Calculated properties

[PET-OMat-S+D3(BJ) (machine-learned potential)] tetragonal TaNa2RbSe4 in I-42m, No. 121, As incorporated on the Se sublattice (As_Se), substituted fraction x = 1/16: ΔE_sub = 2.32 eV
[DFT-HSE06] layered perovskite RuSr2O4 in I4/mmm, No. 139, N incorporated on the O sublattice (N_O) (next to 1 Ru), substituted fraction x = 1/20: ΔE_sub = 3.37 eV
[DFT (LDA)] Sc3CoAl5 in Amm2, Ir substituting for Co, 1 in 4 (remark: doubtful: it includes the strain energy of another functional's geometry): ΔE_sub = -1.07 eV
[r²SCAN+rVV10] trigonal Ge2As2Te5 in P-3m1, No. 164, vanadium incorporated on the Ge sublattice, substituted fraction x = 1/8: ΔE_sub = -0.94 eV
[PET-OMat-S (machine-learned potential)] orthorhombic TiCaO3, Ba incorporated on the Ca sublattice (Ba_Ca), substituted fraction x = 1/8: ΔE_sub = 1.12 eV
[MACE-MPA-0+D3(BJ) (machine-learned potential)] orthorhombic ZnYCsTe3 in Cmcm, No. 63, Hf incorporated on the Y sublattice (Hf_Y), substituted fraction x = 1/6: ΔE_sub = 2.08 eV
[DFT-HSE06] ScCuZrSe4 in Imma, Cd substituting for Sc, 1 in 4: ΔE_sub = 4.61 eV
[r²SCAN+D3(BJ)-ATM] monoclinic LuCa4B3O10 in Cm, No. 8, Al incorporated on the B sublattice (Al_B) (site 2 of 2), substituted fraction x = 1/6: ΔE_sub = 0.38 eV